Computed values

InGaZnO₄ quenched into the amorphous state at 270 K ps⁻¹, O atom (bonded to 1 Ga and 2 Zn; to 2 Ga and 2 Zn without the defect; 3.16 Å from the defect) at an O vacancy (charge +2; the missing O was bonded to 1 In, 1 Ga and 1 Zn; nearest metals Zn at 2.1 Å, In at 2.5 Å, Ga at 3.0 Å, Ga at 3.1 Å and Ga at 3.5 Å) by HSE06 on r2SCAN geometries (remark: such values missed their lab check; a learned potential made the glass) => quadrupole coupling C_Q of ¹⁷O 4.93 MHz